At the binary-encounter-Bethe (BEB) theory on G0W0 levels//ωB97X-D3(BJ) level, gaseous Si(iBu)Cl3 (name: trichloro(isobutyl)silane) (remark: not checked against measurements) shows an electron-impact ionization rate constant (Maxwellian EEDF, Te = 2 eV) of 3.5e-16 m³/s, an electron-impact ionization rate constant (Maxwellian EEDF, Te = 3 eV) of 3.7e-15 m³/s, an electron-impact ionization rate constant (Maxwellian EEDF, Te = 5 eV) of 2.8e-14 m³/s and an electron-impact ionization rate constant (Maxwellian EEDF, Te = 10 eV) of 1.6e-13 m³/s.
At the binary-encounter-Bethe (BEB) theory on G0W0 levels//ωB97X-D3(BJ) level, gaseous MoMe5 (name: pentamethylmolybdenum) (remark: not checked against measurements) shows an electron-impact ionization rate constant (Maxwellian EEDF, Te = 2 eV) of 9.6e-16 m³/s, an electron-impact ionization rate constant (Maxwellian EEDF, Te = 3 eV) of 6.6e-15 m³/s, an electron-impact ionization rate constant (Maxwellian EEDF, Te = 5 eV) of 3.9e-14 m³/s and an electron-impact ionization rate constant (Maxwellian EEDF, Te = 10 eV) of 1.8e-13 m³/s.
According to binary-encounter-Bethe (BEB) theory on Hartree-Fock orbitals with an ωB97M-V threshold, gaseous W(C6H6)2 (name: bis(benzene)tungsten) (remark: not checked against measurements) has an electron-impact ionization rate constant (Maxwellian EEDF, Te = 2 eV) of 6.9e-15 m³/s, an electron-impact ionization rate constant (Maxwellian EEDF, Te = 3 eV) of 2.6e-14 m³/s, an electron-impact ionization rate constant (Maxwellian EEDF, Te = 5 eV) of 9.3e-14 m³/s and an electron-impact ionization rate constant (Maxwellian EEDF, Te = 10 eV) of 3.2e-13 m³/s.
At the binary-encounter-Bethe (BEB) theory on G0W0 levels//ωB97X-D3(BJ) level, gaseous SiH2Et2 (name: diethylsilane) (remark: not checked against measurements) shows an electron-impact ionization rate constant (Maxwellian EEDF, Te = 2 eV) of 2.9e-16 m³/s, an electron-impact ionization rate constant (Maxwellian EEDF, Te = 3 eV) of 2.8e-15 m³/s, an electron-impact ionization rate constant (Maxwellian EEDF, Te = 5 eV) of 2.1e-14 m³/s and an electron-impact ionization rate constant (Maxwellian EEDF, Te = 10 eV) of 1.1e-13 m³/s.